PdMoTe₄ (P3̄m1) by r2SCAN meta-GGA → density of states within about 0.2 eV of the Fermi level 0.571 states/eV per atom
LuAuSn (F-43m), -0.8% uniaxial strain along [001] by PBE+D3(BJ) → density of states within about 0.2 eV of the Fermi level 0.076 states/eV per atom
Pt₆GaBi (P4/mmm) by r2SCAN meta-GGA → density of states within about 0.2 eV of the Fermi level 0.455 states/eV per atom
Cd4Se3S (Pm-3m), +2% biaxial strain in the (001) plane by RPBE (remark: doubtful) → density of states within about 0.2 eV of the Fermi level 0.123 states/eV per atom
FeRuCo₃Ni₃ (P4̄m2), +1% strain applied along the [100] axis by GGA-PBE → density of states within about 0.2 eV of the Fermi level 1.166 states/eV per atom, spin polarisation near the Fermi level -17.88 %, largest spin moment on one atom 2.745 μB, energy relative to the unstrained cell 0.471 meV/atom, uniaxial stress, positive in tension 1.502 GPa
rocksalt SiC (Fm3̄m) by r2SCAN meta-GGA → density of states within about 0.2 eV of the Fermi level 0.141 states/eV per atom
Ba2Zr2Se3Te3 (P-6m2) by r2SCAN meta-GGA → density of states within about 0.2 eV of the Fermi level 0.267 states/eV per atom
bcc Fe (Im-3m) by GGA-PBE → density of states within about 0.2 eV of the Fermi level 0.961 states/eV per atom, mean Fermi velocity 3.975 10⁵ m/s, spin polarisation near the Fermi level 47.77 %, shear modulus (Hill average) 86.32 GPa, Young's modulus (Hill average) 226.4 GPa, elastic constant C11 287.8 GPa [measured: shear modulus 81.4 GPa (293 K), Young's modulus 197 GPa (bcc), C11 242 GPa (bcc α)]
β-Nb₂N (P3̄1m), (0001) biaxial strain, ε_∥ = -3.6%, ε_⊥ = 0 by GGA-PBE (remark: doubtful: the k-mesh, or the interpolation on it, may be too coarse) → density of states within about 0.2 eV of the Fermi level 0.340 states/eV per atom
Pd₃Ga (Pm3̄m) by LAK → density of states within about 0.2 eV of the Fermi level 0.791 states/eV per atom, mean Fermi velocity 3.533 10⁵ m/s
Ba₂HfRuO₆ (P4/mmm), (001) biaxial strain, ε_∥ = +1.6%, ε_⊥ = 0 by GGA-PBEsol (remark: not the ground state) → density of states within about 0.2 eV of the Fermi level 0.411 states/eV per atom, spin polarisation near the Fermi level -4.20 %, largest spin moment on one atom 1.097 μB
TiPt₂CoSi₄ (Pm) by GGA-PBEsol → density of states within about 0.2 eV of the Fermi level 0.396 states/eV per atom